Computed values

With r2SCAN+rVV10, we obtain for HfCl₄ on a Si₀.₅Ge₀.₅(100) slab with Si-bound OH and Ge-bound H on each dimer, on alternating sides of the row (adsorbed without dissociation, 0.82/nm²) (remark: not checked against measurements; one random arrangement of the alloy) an electronic adsorption energy ΔE_ads, exothermic negative of -1.21 eV. Calculations on interstitial W inside the layer in free-standing monolayer WS2 (2H) under 2% biaxial tension with HSE06 hybrid DFT yield a q at E_F = E_VBM + E_g/2 of 0.00 e, a q_max (stable charge states) of 1 e and a q_min (stable charge states) of 0.00 e. With rev-vdW-DF2, we obtain for Mo_2/β-Si₃N₄(0001) (bare surface) (most stable structure located, not reacted with the substrate) (remark: the same calculation in r2SCAN+rVV10 missed its lab check; an atom lies within the surface; the surface is metastable, as it has a lower form) an E_b/n relative to isolated adatoms (positive = attractive) of 0.45 eV, an E_(N−1) + E_1 − E_N (adsorbed clusters and isolated adatom) of 0.90 eV, an E/atom above the bulk metal of 0.61 eV and an average binding energy per atom of the supported cluster, free-atom reference (positive = bound) of 6.14 eV. With harmonic transition-state theory on optB88-vdW//rev-vdW-DF2, we obtain for Mo(C₂H₄)I₃* → MoI₃* + C₂H₄* on Mo(110) (remark: the same calculation in rev-vdW-DF2 missed its lab check on barriers; a bond is so stretched that an adsorbate may be little more than its pieces; the barrier may be far too high, as the path may not begin at the reactant's lowest pose; only an estimate, as no saddle converged) a log10 of the reverse reaction rate per site in s⁻¹ at unit coverages and 300 °C of 5.2. Calculations on N on O's site in amorphous In-Ga-Zn oxide (In:Ga:Zn = 1:2:1) (mean over sites, Fermi level at the conduction band minimum, against ½N2 and ½O2) with DD-PBE0 (remark: a learned potential made the glass; not checked against measurements, and a related check on crystals missed) yield a formation energy of the defect in the +1 charge state of 6.10 eV and a formation energy of the defect in the -1 charge state of 3.23 eV. With PBEsol ΔSCF on r2SCAN geometries, we obtain for the Oᵢ–Oᵢ complex in elemental silicon-I (charge 0, atom: O with 2 Si at 1.62 to 1.65 Å, part of the defect) (remark: such values missed their lab check; one k-point can split like atoms by about 0.3 eV) an O 1s BE shift referenced to the O_i defect with charge 0 of 0.04 eV. With r2SCAN meta-GGA, we obtain for polar orthorhombic (Pca21) Hf0.5Zr0.5O2 with Gd on 6.25% of the cation sites, Ti on 3.12% of the cation sites and compensating vacancies on 1.56% of the O sites (stress-free, one quasi-random Zr15Hf14Gd2TiO63 cell, lowest unconstrained path found for polarization reversal in 32 formula units) (remark: not checked against measurements) a polarization switching barrier of 23.9 meV per formula unit. With r2SCAN meta-GGA, we obtain for an O atom (neighbours Ga at 1.83 Å (which has 4 O), Ga at 1.89 Å (3 O), Ga at 1.92 Å (5 O); 3.07 Å from the defect) at an O vacancy (charge +1; the missing O was bonded to 1 In and 3 Ga; nearest metals Ga at 1.8 Å, Ga at 1.8 Å, Ga at 2.3 Å, In at 2.8 Å and Ga at 3.1 Å) in amorphous In-Ga oxide (In:Ga = 1:2) (remark: a learned potential made the glass; this form is never the stable one in HSE06) a s contribution to the local spin moment in the PAW sphere of 0.005 electrons and an atomic p spin population (PAW sphere) of 0.042 electrons. Calculations on an O atom (bonded to 3 In; 2.27 Å from the defect) at an O vacancy (charge +2; the missing O was bonded to 2 In, 1 Ga and 1 Zn; nearest metals Zn at 2.1 Å, In at 2.4 Å, Ga at 2.5 Å, In at 2.7 Å and Zn at 3.3 Å) in amorphous In-Ga-Zn oxide (In:Ga:Zn = 3:1:1) with r2SCAN meta-GGA (remark: such values missed their lab check; a learned potential made the glass; includes a lasting rearrangement of the glass) yield a ¹⁷O NMR quadrupolar coupling parameter C_Q of -4.51 MHz and an EFG asymmetry parameter η of 0.81. Calculations on the formation of TaF₄ and HF from TaF₅ and a free H atom via gas-phase abstraction with transition-state theory with Eckart tunneling on ωB97M-V//ωB97X-D3(BJ) (remark: not checked against measurements; strong spin-orbit coupling is left out) yield a log10 of the per-collision reaction probability at 100 °C in the high-pressure limit of -12.2, a log10 of the per-collision reaction probability at 200 °C in the high-pressure limit of -10.1, a log10 of the per-collision reaction probability at 300 °C in the high-pressure limit of -8.7 and a log10 of the per-collision reaction probability at 400 °C in the high-pressure limit of -7.7. Calculations on peracetic acid-mediated oxidation of the Ge–H bond of GeH(SiH₃)F-H (a molecular model of SiGe) in water (3 additional explicit water molecules, 1 M etchant, stepwise oxidation) with PBE0-D3(BJ)/SMD//B3LYP-D4 (remark: this method missed its lab check; no saddle was found, so a constrained structure stands in for it) yield a free energy of the Ge–O bond-forming transition state TS1 relative to the isolated reactants at 25 °C of 27.0 kJ/mol. Calculations on a two-Si-backed N dangling-bond trap near the Si₃N₄-on-Si(001) interface (0.1 Å into the amorphous Si3N4 from interface 1, total charge 0, reaction: N• + H2 → N-H + H) with RPBE + transition-state theory with a kT/h prefactor (remark: one path at one site in one model; the released atom ends up bonded, not free; a carrier stays in the bands, so the reacting atoms have another charge; not checked against measurements) yield a log₁₀ of the forward reaction rate (s⁻¹) including zero-point energy at 125 °C of 7.2, a log₁₀ of the forward reaction rate (s⁻¹) including zero-point energy at 400 °C of 9.7, a log10 of the ZPE-corrected reverse rate constant in s⁻¹ at 125 °C of -0.2 and a log10 of the ZPE-corrected reverse rate constant in s⁻¹ at 400 °C of 5.4. Calculations on a C atom (bonded to 2 H and 2 C) of intact adsorbed CpH on pristine NiAl (110) facet (coverage = 1.08/nm2) with r2SCAN ΔSCF on r2SCAN+rVV10 geometries (remark: not checked against measurements) yield a core-level C 1s binding-energy shift (relative to C bonded to 2 H and 2 C in gaseous CpH, after adding the adsorbate-free surface's work function) of -1.23 eV, an initial-state part of the C 1s shift (relative to C bonded to 2 H and 2 C in gaseous CpH, after adding the adsorbate-free surface's work function) of 1.50 eV and a final-state (screening) part of the C 1s shift (relative to C bonded to 2 H and 2 C in gaseous CpH, after adding the adsorbate-free surface's work function) of -2.73 eV. With PBE0-D3(BJ), we obtain for the gas-phase reaction SiMe3Cl + HF → SiMe3F + HCl a ΔrH(298 K) of -31.4 kJ/mol and a ΔrS(298 K, 1 bar) of 3 J/(mol K). With harmonic transition-state theory on r2SCAN+rVV10//rev-vdW-DF2, we obtain for dissociation of adsorbed SiClI into SiCl* and I* on Si-terminated C54 TiSi₂(111) (remark: the same calculation in rev-vdW-DF2 missed its lab check on barriers) a base-10 logarithm of the forward reaction rate constant in s⁻¹ at 200 °C of 6.8, a base-10 logarithm of the forward reaction rate constant in s⁻¹ at 300 °C of 7.8, a base-10 logarithm of the forward reaction rate constant in s⁻¹ at 400 °C of 8.6 and a log10 of the reverse reaction rate per site in s⁻¹ at unit coverages and 300 °C of 7.1. Calculations on a surface Co atom (bonded to 7 Si, and to Hf of the adsorbate; 0.6 Å below the adsorbate-free surface's top heavy atom; one of 3 alike) beside reacted HfCl4 (split into Cl3Hf (on Co and Si) and Cl (on Co and Si)) on bare CoSi2(111), ending in a Si-Co-Si trilayer (coverage 0.91 per nm²) with PBEsol ΔSCF on r2SCAN+rVV10 geometries (remark: its lab check passed, but had no case like this; its calibration, in a metal, may not carry over; other products may be lower) yield a BE(Co 2p3/2) relative to the Fermi edge with single-line experimental calibration of 778.48 eV.